Simulation summary

hybrid DFT (HSE06) gives Sr2MgAu (R3m) a softest optical mode frequency at q = 0 (negative if unstable) of 61.46 cm^-1. DFT (r2SCAN) gives tetragonal InRuSc2 (P4/mmm) (at 1.5 GPa) a softest optical mode frequency at q = 0 (negative if unstable) of 113.5 cm^-1.